Computed values

Q: What does AM05 give for ZnCdHfSnO6 (#146)?
A: The directionally averaged hole effective mass (harmonic mean) is 2.116 m_e.

Q: What does r2SCAN meta-GGA give for alpha-cristobalite silica?
A: The directionally averaged hole effective mass (harmonic mean) is 1.872 m_e.

Task: estimate the DFT (PBEsol) result for Rb2N2O3S3 (#6) (remark: doubtful).
Answer: directionally averaged hole effective mass (harmonic mean) 4.591 m_e

Q: What does DFT-LDA give for Na3TaSb2O9 (#164) (remark: doubtful)?
A: The directionally averaged hole effective mass (harmonic mean) is 1.302 m_e.